Computed values

Crystal	Space group	System	Method	Remark	Result
[RhCl(CO)<sub>2</sub>]2/Al(CH<sub>3</sub>)<sub>3</sub>/H<sub>2</sub> thermal ALD process for RhAl on Al/Rh-terminated RhAl(110)	-	doses: 10 Pa for 2 s then 100 Pa for 10 s then 100 Pa for 10 s, with 5 s purges	a mean-field microkinetic model on RPBE//rev-vdW-DF2 (worse than guessing on published processes)	this model missed its lab check; growth from the precursor alone may be false; the model has no sink for the precursor's carbon, so any that stays limits growth; self-limited growth, off the film's composition	net GPC (Al, 300 °C) 0.078 atoms/nm²; net GPC (Rh, 300 °C) 23 atoms/nm²
unsupported (001) nanosheet comprising 6 cationic layers of m-Hf<sub>0.5</sub>Zr<sub>0.5</sub>O<sub>2</sub> (P21/c)	-	Hf and Zr alternating by plane, 2×1 in-plane cell, bare surfaces, substitutional Nd on Hf (2) and O vacancies (1) per 53 Å² cell, dopants in the outermost cation layer at the face with the lower undoped vacuum level	PBEsol on r2SCAN+rVV10 geometries	the same calculation in r2SCAN+rVV10 missed its lab check; includes a lasting rearrangement of the host	dopant segregation energy referenced to the mid-film site, negative when segregation is favored -0.898 eV per Nd
dissociation of adsorbed Pt(cyclo[C(CH<sub>2</sub>)CHCHCHCH]) into Pt* and cyclo[C(CH<sub>2</sub>)CHCHCHCH]* on Pt(111)	-	-	harmonic transition-state theory on rev-vdW-DF2	this method missed its lab check on barriers; an adsorbate's ring lies on the surface, and has nearly left its metal	log₁₀ of the forward rate constant k<sub>f</sub> (s⁻¹) at 200 °C 8.4; log₁₀ of the forward rate constant k<sub>f</sub> (s⁻¹) at 300 °C 9.1; log₁₀ of the forward rate constant k<sub>f</sub> (s⁻¹) at 400 °C 9.6
purple gold	Fm-3m	substitutional silver on the aluminum site (Ag<sub>Al</sub>)	r2SCAN	not checked against measurements	solution energy of Ag relative to bulk Ag and bulk Al 1.18 eV
amorphous HfOF<sub>2</sub>	-	reaction Hf* + 4 F* + 4 SiI4(g) → Hf vacancy + HfI4(g) + 4 SiFI3(g) at a top Hf atom (originally bonded to 6 F), in-plane supercell area: 1.39 nm2	r2SCAN+rVV10	this method missed its lab check on which materials etch; one site of one small amorphous model	overall reaction energy per atom removed 1.97 eV
reaction Si(CH3)(N(C(CH3)(NCH3))(CH3))* → SiN(C(CH3)(NCH3))(CH3)* + CH3* on Ni(111)	-	-	r2SCAN+rVV10//rev-vdW-DF2	the same calculation in rev-vdW-DF2 missed its lab check	transition-state energy relative to the adsorbed reactant 1.28 eV
4H-carborundum	P6<sub>3</sub>mc	substitutional iridium on the silicon site (Ir<sub>Si</sub>), 4H polytype, charge -2, spin 3/2, on the hexagonal site of Si, about C3v symmetry, nucleus: C with 3 Si at 1.82 to 1.83 Å and 1 Ir at 2.06 Å, 2.06 Å from the atom with the most spin, mean of 3 alike	PBEsol on HSE06 geometries	-	¹³C isotropic hyperfine parameter a<sub>iso</sub> -0.58 MHz; ¹³C anisotropic hyperfine parameter b (A∥ = a + 2b) 3.33 MHz; site spin magnetisation (Voronoi-cell integration) 0.188 electrons
bare NiSi(010), in the setting Pnma, whose b is the shortest axis	-	Cl atom (bonded to Al, and to Ni of the surface) of intact adsorbed AlMeCl2, coverage 0.89 per nm²	r2SCAN+rVV10	the thin slab distorts; the surface is metastable, as it has a lower form; at best metastable, as a reacted form is lower	bond distance R(Cl–Al) 2.23 angstrom; d(Cl–Ni_surf) 2.38 angstrom; height z (z = 0 at the top heavy atom of the adsorbate-free surface) 2.3 angstrom